Computed values

amorphous Al2O3 with 7.2 OH per nm², reaction O-[C4H12NSi]* + MoF6 → O-MoF5* + [C4H12NSi]F at a full inhibitor layer of bis(dimethylamino)dimethylsilane (bound by SiMe2(NMe2)2 + H* → SiC4H12N* + C2H7N; 1.8 per nm²), 1.11 nm² cell by rev-vdW-DF2//r2SCAN+rVV10 (remark: not checked against measurements; an unconfirmed saddle; one patch of a glass that a learned potential made; the slab has a lower form) => transition-state energy (relative to the separated reactants) 0.24 eV
elementary step CH3CH2OH* + F* ⟶ CH3CH2O* + HF* on F-precovered Mo(110) at 10.7 F per nm², periodic surface cell of 1.12 square nanometres by optB88-vdW//rev-vdW-DF2 (remark: not checked against measurements; the layer rearranges into a higher form than its reference, and a lower one may exist; an adsorbed state may be short-lived; the layer has a lower arrangement that the search missed) => reaction energy (each species adsorbed separately) 0.12 eV
the reaction CCHCHCCHC* → CCHCHC* + CHC* on Ru(0001) by harmonic transition-state theory on RPBE//rev-vdW-DF2 => log10 of the forward rate constant in s⁻¹ (200 °C) 2.1, log10 of the forward rate constant in s⁻¹ (300 °C) 4.1, log10 of the forward rate constant in s⁻¹ (400 °C) 5.6, log10 of the backward rate constant in s⁻¹ (300 °C, per site at unit coverages) 2.6
gaseous MoO2Cl(OtBu), name: (tert-butoxo)chlorodioxomolybdenum by ωB97M-V without VV10//ωB97X-D3(BJ) (remark: not checked against measurements) => mean static electronic polarizability 16.6 Å³
vitreous Na2Si2O5, reaction Si-O + H2O → Si-OH + H-O of one molecule with one Si-O bond, 3 typical bonds, averaged by PBE0-D3(BJ) on r2SCAN+rVV10 geometries (remark: barely checked against measurements; a learned potential made the glass; probably about 0.2 eV too low, to judge by coupled cluster on molecules; the search is unsure in glasses with a metal; at some sites the attacked bond doesn't fully break; at some sites it includes a lasting rearrangement of the glass; at some sites a higher saddle may lie on the way) => transition-state energy (relative to the free gas and the empty glass) 1.16 eV
tungstenite (WS2) (P63/mmc, #194), H interstitial (H_i), polytype 2H, measured unit-cell dimensions, charge q = -1 by r2SCAN meta-GGA => Bader charge of S (one atom 1.5 Å from the defect's centre) -0.50 e, Bader charge of S (mean over 2 atoms 2.4 Å from the defect's centre) -0.68 e, Bader charge of S (mean over 2 atoms 2.6 Å from the defect's centre) -0.68 e, Bader charge of S (one atom 3.0 Å from the defect's centre) -0.68 e, Bader charge of W (mean over 2 atoms 3.1 Å from the defect's centre) 1.31 e, Bader charge of W (one atom 3.5 Å from the defect's centre) 1.35 e
a-InGaZnO4 model prepared by cooling at 270 K/ps, O atom (bonded to 1 In, 1 Ga and 1 Zn; 2.58 Å from the defect) at interstitial H (charge -1; as H on metal; nearest metals Zn at 1.6 Å, In at 1.8 Å, Zn at 3.0 Å, Ga at 3.2 Å and In at 3.3 Å) by HSE06 on r2SCAN geometries (remark: such values missed their lab check; a learned potential made the glass; usually not the lowest form at this charge; includes a lasting rearrangement of the glass) => quadrupole coupling C_Q of ¹⁷O 5.64 MHz
reaction MoH2(Cp)* → MoH2* + (Cp)* on Si-terminated tetragonal MoSi2(112) by optB88-vdW//rev-vdW-DF2 (remark: the same calculation in rev-vdW-DF2 missed its lab check; a much lower path may exist; the saddle is mainly another motion than the bond's breaking) => activation barrier from the adsorbed reactant 1.62 eV
Ruddlesden-Popper Ba2HfO4, stress-free, space group I4/mmm, the ideal Ruddlesden-Popper cell's axes a ≤ b, single domain at 0 K and fixed strain by DFT-LDA => static permittivity along a 40.9, static permittivity along b 40.9, static permittivity along c 18.8
unsupported 8-cation-layer (101) slab cleaved from ferroelectric o-HfO2 (Pca21), polar axis along c, under +1.5% biaxial strain, 1 OH⁻ adsorbed on the positive surface and 1 H⁺ on the negative surface per 37 Å² cell by r2SCAN+rVV10 (remark: not checked against measurements) => mean cation Bader charge in cation layer 1 (counted from the polarization's positive face) 2.62 e, mean cation Bader charge in cation layer 2 (counted from the polarization's positive face) 2.63 e, mean cation Bader charge in cation layer 3 (counted from the polarization's positive face) 2.66 e, mean cation Bader charge in cation layer 4 (counted from the polarization's positive face) 2.66 e, mean cation Bader charge in cation layer 5 (counted from the polarization's positive face) 2.67 e, mean cation Bader charge in cation layer 6 (counted from the polarization's positive face) 2.66 e
aqueous-phase B–O bond scission by H2O in the BF2–OSi(OH)3 cluster model of borosilicate glass, microsolvated by 3 additional waters, in pure water, associative channel by ωB97M-V/SMD//B3LYP-D4 (remark: this method missed its lab check; no saddle was found, so a constrained structure stands in for it; in ωB97M-V/SMD it lies below a neighboring minimum, so is no barrier from that side) => Gibbs energy of the first transition state relative to the separated reactants (B-O forms, 25 °C) 7.1 kJ/mol
beta-Si3N4 (P63/m), interstitial N, charge -2, spin 1/2, about C1 symmetry, nucleus: Si with 5 N at 1.75 to 1.89 Å, 1.83 Å from the atom with the most spin by r2SCAN on HSE06 geometries (remark: this charge is never the stable one) => net spin on the atom (in its Voronoi cell) 0.004 electrons
Ti(CH3CH(CH3)O)4 adsorbed on Si-terminated C49-TiSi2(021) (axes a < c < b) by optB88-vdW//rev-vdW-DF2 (remark: the same calculation in rev-vdW-DF2 missed its lab check on binding energies) => harmonic free energy of adsorption at 10 Pa (200 °C) -0.28 eV, harmonic free energy of adsorption at 10 Pa (300 °C) 0.07 eV, harmonic free energy of adsorption at 10 Pa (400 °C) 0.42 eV
(Mg, Ge)-codoped w-AlN with Mg on 12.5% and Ge on 12.5% of cation sites, zero stress, single Al36Mg6Ge6N48 SQS, monodomain state by HSE06 hybrid DFT (remark: the same calculation in r2SCAN+rVV10 missed its lab check) => piezoelectric constant d33 5.4 pm/V, piezoelectric constant d31 -2.3 pm/V, piezoelectric constant d15 -3.0 pm/V, piezoelectric constant d33,f of a clamped film (along c) 4.09 pm/V
amorphous Ga-Zn oxide (Ga:Zn = 2:1), O atom (bonded to 2 Ga and 1 Zn; 2.70 Å from the defect) at an O vacancy holding one H (charge -1; as H on metal; the missing O was bonded to 2 Ga and 1 Zn; nearest metals Ga at 1.3 Å, Ga at 2.0 Å, Zn at 2.1 Å, Ga at 3.1 Å and Ga at 3.3 Å) by LAK on r2SCAN geometries (remark: such values missed their lab check; a learned potential made the glass; metals trap two of the electrons, and in HSE06 such forms are almost never as stable as charge +1) => quadrupole coupling C_Q of ¹⁷O 4.53 MHz
gas-phase electron-impact dissociative ionization CH2FCF2 + e⁻ → CH2F⁺ + CF2 + 2e⁻, parent molecule: 1,1,2-trifluoroethyl radical by ωB97M-V//ωB97X-D3(BJ) (remark: not checked against measurements) => thermochemical threshold energy at 0 K 11.29 eV
Ir (Fm-3m, #225), (112) surface plane, stepped surface with (111) terraces, unreconstructed by RPBE on rescaled PBEsol geometries (remark: not checked against measurements) => work function 5.12 eV [experimental value: Ir (fcc, Fm-3m): work function 5.27 eV]
Ni (Fm-3m, #225), bound vacancy–chlorine pair, ferromagnetic, Cl with 12 Ni neighbors by RPBE (remark: not checked against measurements) => binding energy of interstitial Cl to the vacancy (positive if they attract, without zero-point energy) 3.51 eV, binding energy of interstitial Cl to the vacancy (positive if they attract, with zero-point energy) 3.56 eV
H2SO4-aided reaction of Si(NHSiH3)3-NH2 (SiN cluster model) with liquid water to break the Si-N bond, associative reaction path, 1 M etchant as a preformed complex, 3 added explicit waters by ωB97M-V/C-PCM//B3LYP-D4 (remark: this method missed its lab check; the change with temperature is unreliable; ωB97M-V's Si-N barriers are far below those from measured etch rates) => log10 of the Eyring rate per bond in s⁻¹ (80 °C, 1 mol/L of preassociated etchant) 6.5, log10 of the Eyring rate per bond in s⁻¹ (160 °C, 1 mol/L of preassociated etchant) 7.5
CHCCHCHCHC adsorbate on Cu(111) by RPBE//rev-vdW-DF2 (remark: the same calculation in rev-vdW-DF2 missed its lab check) => formation energy (against CH4(g) and H2(g)) 10.54 eV
gas-phase protolysis Ru(C2H5)Cp(CO)2 + HN(CH3)2 → Ru(N(CH3)2)Cp(CO)2 + C2H6 by ωB97X-D3(BJ) => Ru-C distance (reacting bond in the first reactant) 2.13 Å, Ru-C Mayer bond order (reacting bond in the first reactant) 0.91, Hirshfeld charge on the Ru in the first reactant 0.33 e, H-N distance (reacting bond in the second reactant) 1.01 Å, H-N Mayer bond order (reacting bond in the second reactant) 0.98
substitutional Hf at the Ir site 0.8 Å below the Si-terminated IrSi(011) surface, crystal axes b, a, c in order of increasing length by rev-vdW-DF2 (remark: this method missed its lab check on pure metals) => substitution energy (Hf taken from solid Hf, Ir returned to solid Ir) 0.14 eV
GaAs (F-43m, #216), interstitial H atom at a coherent twin interface on the (111) plane, twinned by rotation, not reflection, net charge +1 by HSE06 on r2SCAN geometries (VASP) (remark: not checked against measurements; uncertain by about 0.005 eV from the potential step across the fault) => segregation energy (on the lowest site in the fault, negative if bound, from the side of the polar fault on which the guest's energy is lower) -0.052 eV
Si(111), with one H on each top Si atom, etch step (*Si)3SiH + HCl(g) → (*Si)3SiCl + H2(g) (HCl replacing H), 1.15 nm² cell by r2SCAN+rVV10 => Si-Cl distance at the transition state (a bond that the reaction forms) 2.68 Å, H-H distance at the transition state (a bond that the reaction forms) 0.88 Å, Cl-H distance at the transition state (a bond that the reaction breaks) 1.74 Å, Si-H distance at the transition state (a bond that the reaction breaks) 1.76 Å, lower bound on the transition state's imaginary frequency 720 cm-1